{"compound": "In7AlP8", "space_group": "Fmm2", "system": "neutral antisite phosphorus on the indium sublattice (site 1 of 3), vs. pure elements, 32 atoms/cell", "method": "r²SCAN", "defect formation enthalpy ΔHf [eV]": 2.76}
{"compound": "KOsOBr4", "space_group": "C2/m", "system": "two-dimensional crystal, 1L", "method": "r2SCAN+rVV10", "remark": "doubtful", "electronic DOS in a window of about ±0.2 eV centered on the Fermi energy [states/eV per atom]": 0.821, "maximum local spin moment [Bohr magnetons]": 0.000}
{"compound": "In4Se3S", "space_group": "Pmm2", "system": "neutral antisite sulfur on the selenium sublattice (site 3 of 3), vs. pure elements, 32 atoms/cell", "method": "r2SCAN+D4", "defect formation enthalpy ΔHf [eV]": -0.18}
{"compound": "Cd3ZnS3Te", "space_group": "P3m1", "system": "(11-20) surface, 6.2 Å film", "method": "HISS", "computed E_gap [eV]": 3.00}